Sn4SeS3Te4 (space group #8); rVV10; density of electronic states g(E) within roughly 0.4 eV on either side of the Fermi level 0.306 states/eV per atom; formation energy referenced to the P21/m phases of SnSTe and SnSeTe 0.669 meV per atom
Y2PdGa (space group #123), Al-on-Ga substitution (Al_Ga), 1-in-8 replacement; HSE12s; density of electronic states g(E) within roughly 0.4 eV on either side of the Fermi level 0.483 states/eV per atom
CaY3Pt8 (space group #156), Ni-on-Pt substitution (Ni_Pt) (site 2 of 4), 1-in-24 replacement; r2SCAN+rVV10; density of electronic states g(E) within roughly 0.4 eV on either side of the Fermi level 0.599 states/eV per atom
Mg3Si2 (space group #127), Al-on-Si substitution (Al_Si), 1-in-16 replacement; WC; density of electronic states g(E) within roughly 0.4 eV on either side of the Fermi level 0.276 states/eV per atom
HfZr4NbN6 (space group #156), neutral N vacancy defect (Vac_N) (site 1 of 6), 36 atoms per supercell; PBEsol; density of electronic states g(E) within roughly 0.4 eV on either side of the Fermi level 0.345 states/eV per atom
Ta3W3Mo (space group #8), neutral Ta vacancy defect (Vac_Ta) (site 3 of 3), 28 atoms per supercell; LDA; density of electronic states g(E) within roughly 0.4 eV on either side of the Fermi level 0.717 states/eV per atom
Ti5Se4 (space group #87); HSE06; density of electronic states g(E) within roughly 0.4 eV on either side of the Fermi level 0.549 states/eV per atom
FePt3 (space group #123); r2SCAN; density of electronic states g(E) within roughly 0.4 eV on either side of the Fermi level 0.712 states/eV per atom; highest spin magnetic moment among all atomic sites 3.535 Bohr magnetons [lab value: FePt3 (Pm-3m): ordered moment = 3.3 μB (for Fe)]
MoVS3Se (space group #25), neutral Mo-on-vanadium antisite defect (Mo_V) (next to 2 S and 4 Se), 24 atoms per supercell; HSE03; density of electronic states g(E) within roughly 0.4 eV on either side of the Fermi level 0.340 states/eV per atom
Ti2MnIr2CuGa2 (space group #115), Zn-on-Ga substitution (Zn_Ga), 1-in-8 replacement; PBEsol; density of electronic states g(E) within roughly 0.4 eV on either side of the Fermi level 0.422 states/eV per atom
YAu4Sn (space group #123); PBEsol; density of electronic states g(E) within roughly 0.4 eV on either side of the Fermi level 0.347 states/eV per atom
Sc2IrCo (space group Fm-3m), neutral Sc vacancy, 32-atom cell; r2SCAN; density of electronic states g(E) within roughly 0.4 eV on either side of the Fermi level 0.539 states/eV per atom; spin polarisation near the Fermi level -37.04 %; highest spin magnetic moment among all atomic sites 1.371 Bohr magnetons
LaCo (space group #194), Ir-on-Co substitution (Ir_Co), 1-in-16 replacement; PBEsol; density of electronic states g(E) within roughly 0.4 eV on either side of the Fermi level 0.825 states/eV per atom; spin polarisation near the Fermi level -6.37 %; highest spin magnetic moment among all atomic sites 0.804 Bohr magnetons
CoInAgCu2 (space group #63); HSE06; density of electronic states g(E) within roughly 0.4 eV on either side of the Fermi level 0.282 states/eV per atom; spin polarisation near the Fermi level -14.30 %; highest spin magnetic moment among all atomic sites 1.907 Bohr magnetons
BaMg6Ag2 (space group #123); LDA; density of electronic states g(E) within roughly 0.4 eV on either side of the Fermi level 0.495 states/eV per atom
La2Ag4ZnAl3 (space group #21); HSEsol; density of electronic states g(E) within roughly 0.4 eV on either side of the Fermi level 0.549 states/eV per atom
TiFeCoGa (space group #216); LDA; density of electronic states g(E) within roughly 0.4 eV on either side of the Fermi level 0.416 states/eV per atom
HfVTa2Ge2 (space group #107); BEEF-vdW; density of electronic states g(E) within roughly 0.4 eV on either side of the Fermi level 0.635 states/eV per atom
IrBiO4 (space group #2), neutral Bi vacancy defect (Vac_Bi), 36 atoms per supercell; optPBE-vdW; density of electronic states g(E) within roughly 0.4 eV on either side of the Fermi level 0.640 states/eV per atom
Ti2SnN (space group #194), As-on-Sn substitution (As_Sn), 1-in-8 replacement; OFR2; density of electronic states g(E) within roughly 0.4 eV on either side of the Fermi level 0.650 states/eV per atom
Rh2Ni2AsP (space group #99), Pt-on-Rh substitution (Pt_Rh) (next to 1 P), 1-in-8 replacement; MN12-SX; density of electronic states g(E) within roughly 0.4 eV on either side of the Fermi level 0.172 states/eV per atom
CoPtPdNi (space group #119), neutral C in an interstitial position (C_i), 32 atoms per supercell; v2-sregTM; density of electronic states g(E) within roughly 0.4 eV on either side of the Fermi level 1.056 states/eV per atom; spin polarisation near the Fermi level -49.81 %; highest spin magnetic moment among all atomic sites 1.981 Bohr magnetons
Sr2PtZn7 (space group C222); TM (remark: doubtful); density of electronic states g(E) within roughly 0.4 eV on either side of the Fermi level 0.455 states/eV per atom
cubic CsFeF3, neutral H in an interstitial position (H_i), 35 atoms per supercell; r2SCAN (remark: doubtful: the cells may differ in a second way, such as a distortion that only some of them made, so their differences needn't come from the stated change); density of electronic states g(E) within roughly 0.4 eV on either side of the Fermi level 0.055 states/eV per atom